HfZrO4 (Pc), Ta_{Hf}-Sr_{Hf} associate, polar orthorhombic phase, Hf and Zr in alternate (001) planes, charge -2, spin 1/2, about C1 symmetry, nucleus: Zr with 7 O at 2.07 to 2.23 Å, 3.44 Å from the atom with the most spin by PBEsol on HSE06 geometries (remark: hardly checked against measurements for such a metal; the isotropic part is numerically unsure by about 3 MHz; the isotropic part lacks core polarization) => isotropic hyperfine parameter a for zirconium-91 -6.97 MHz
a-GaZnO (Ga:Zn = 1:5), O atom (bonded to 1 Ga and 3 Zn at 1.83 to 2.20 Å), defect-free, quenched sample 3 by r²SCAN with semicore states (remark: such values missed their lab check; a learned potential made the glass) => electric quadrupole coupling constant C_Q of the O-17 nucleus 5.17 MHz
Ru(0001) with a quarter monolayer of atomic oxygen adsorbed at hcp hollows in a (2×2) arrangement, F atom (in C4F5; bonded to C, and to Ru of the surface) of reacted hexafluorobutadiene (split into F (on Ru) and C4F5 (on O and Ru)), coverage 0.99 per nm² by r²SCAN ΔSCF on r²SCAN+rVV10 geometries (remark: not checked against measurements; other products may be lower) => E_B(F 1s) plus adsorbate-free surface work function, minus E_B of F bonded to C in gaseous C4F6 (F–C 1.31 Å) -4.19 eV, initial-state part of the F 1s shift (relative to F bonded to C in gaseous C4F6, F-C 1.31 Å, after adding the adsorbate-free surface's work function) -0.84 eV, final-state (screening) part of the F 1s shift (relative to F bonded to C in gaseous C4F6, F-C 1.31 Å, after adding the adsorbate-free surface's work function) -3.35 eV
non-crystalline SiO2 with Si-CH3 groups at 4.1 per nm², recoil ejection of Si(CH3)2 from the surface, kick along the outward normal to the group Si(CH3)2 as a whole, which has 2 Si-O bonds to the surface and whose Si lies 2.64 Å below the highest atom, 1.45 nm² cell at 0 K, one trajectory after a recoil of 15.83 eV, the departing fragment being the kicked atoms with any ligands that hung on them, less any that have broken away by r²SCAN molecular dynamics (remark: a learned potential made the glass) => kinetic energy associated with the fragment's normal velocity at 7.45 fs 13.73 eV, kinetic energy associated with the fragment's normal velocity at 15.94 fs 10.57 eV, kinetic energy associated with the fragment's normal velocity at 24.02 fs 8.06 eV, kinetic energy associated with the fragment's normal velocity at 35.1 fs 6.12 eV, kinetic energy associated with the fragment's normal velocity at 46.32 fs 5.61 eV, kinetic energy associated with the fragment's normal velocity at 57.96 fs 4.24 eV
amorphous phase of In-Ga-Zn-O with 3:2:1 cation stoichiometry, metal with a share of the trapped electrons at interstitial H (charge -1; with two electrons trapped on metals) by r²SCAN ΔSCF (remark: not checked against measurements; a learned potential made the glass; without the cell's charged background, about 0.2 eV higher per unit of positive charge; most sites may ionize in a larger cell; some sites include a lasting rearrangement of the glass; most sites are probably less stable than at charge +1) => ΔE_B(In 3d) relative to the In average in the defect-free film (mean of 45 sites where the atom is In) -0.36 eV, lowest In 3d binding energy shift among 45 In sites with respect to the In average in the defect-free film -0.87 eV, maximum ΔE_B(In 3d) over 45 In-occupied sites, referenced to the mean for In in the defect-free film 0.09 eV, mean In 3d binding energy of the 10 sites bound to 3 O minus that of all In atoms in the defect-free film -0.41 eV, mean In 3d binding energy of the 22 sites bound to 4 O minus that of all In atoms in the defect-free film -0.33 eV, mean In 3d binding energy of the 11 sites bound to 5 O minus that of all In atoms in the defect-free film -0.37 eV
inward diffusion of P at the Rh(111) surface, 1.8 P atoms/nm², from its most stable site on the surface to that 2.15 to 4.3 Å deep by r²SCAN+rVV10 on rescaled rev-vdW-DF2 geometries (remark: not checked against measurements; the slab may have a lower magnetic state; the saddle leads to a state with a displaced host atom) => overall energy barrier without zero-point correction 3.85 eV
NiF2 surface with (110) orientation, reaction Ni* + 2 F* + 2 Si(CH3)3(OCH3)(g) → Ni vacancy + Ni(OCH3)2(g) + 2 SiF(CH3)3(g) at a top Ni atom (originally bonded to 5 F), 1.20 nm² cell by r²SCAN+rVV10 (remark: this method missed its lab check on which materials etch) => ΔE_overall per atom removed 4.81 eV
zinc-blende GaP (F-43m), O on P's site, charge +1, C3v symmetry, local vibrational mode: the 2nd highest of 2 found about its light atoms, in a phonon gap by DFT (r2SCAN) (remark: its lab check passed, but had no case like this) => harmonic wavenumber 276 cm^-1, harmonic wavenumber for a supercell of 64 lattice sites with single-k-point sampling 269 cm^-1, ω_harm (¹⁶O→¹⁸O at defect O) 267 cm^-1
gaseous Y(NH2)(OiPr)2, name: amidodiisopropoxoyttrium by binary-encounter-Bethe (BEB) theory on G0W0 levels//ωB97X-D3(BJ) (remark: not checked against measurements) => total electron impact ionisation cross-section at 70 eV 29.4 Å², total electron impact ionisation cross-section at 100 eV 28.8 Å², total electron impact ionisation cross-section at 200 eV 23.0 Å², total electron impact ionisation cross-section at 500 eV 13.6 Å², total electron impact ionisation cross-section at 1000 eV 8.26 Å²
reaction Si2H6* → 2 SiH3* on Si-terminated CoSi2(111) precovered with 2.7 (Cp) per nm², 1.49 nm² cell by optB88-vdW//rev-vdW-DF2 (remark: the same calculation in rev-vdW-DF2 missed its lab check on clean surfaces' barriers; the barrier may be far too high, as the path may not begin at the reactant's lowest pose; the layer rearranges into a higher form than its reference, and a lower one may exist; the search may have missed a lower arrangement of the layer; the clean surface's cell may differ in width) => coverage-induced shift of the transition-state energy from its clean-surface value, both relative to the gas phase 0.40 eV
short-circuited TiN(111)/Hf0.5Zr0.5O2(001)/TiN(111) capacitor with a polar Pca2_1 film and Ti-terminated electrodes, 8 cation planes thick, ordered alloy, rock-salt TiN strained to fit the film, single domain, polarization counted from cubic fluorite, with Ge in place of all the outermost cations at its top interface, at the top electrode by PBEsol on r²SCAN+rVV10 geometries (remark: the same calculation in r2SCAN+rVV10 missed its lab check; an interface reacted; includes any change in the interface's bonding) => change in electron Schottky barrier height on polarization reversal (P away from minus toward the electrode) 0.55 eV
Si–N bond cleavage in Si(CH2SiH3)(OH)2-NHSiH3 (a cluster model of SiCN) by aqueous F⁻ in the presence of NH4⁺, 3 further explicit waters, etchant at 1 mol/L, its parts already together, associative path by r²SCAN-D4/SMD//B3LYP-D4 (remark: this method missed its lab check) => reactant-complex free energy at 25 °C, referenced to the free reactants 10.7 kJ mol⁻¹, free energy of the Si–F bond-forming transition state TS1 relative to the isolated reactants at 25 °C 48.1 kJ mol⁻¹, ΔG(INT1, adduct) at 25 °C relative to separated reactants 35.5 kJ mol⁻¹, ΔG of TS2 vs. separated reactants (H transfer, 25 °C) 43.3 kJ mol⁻¹, free energy of intermediate 2 (an adduct) with respect to the isolated reactants at 25 °C 23.5 kJ mol⁻¹, Gibbs energy ΔG at 25 °C of the third intermediate (an adduct) referenced to infinitely separated reactants 29.0 kJ mol⁻¹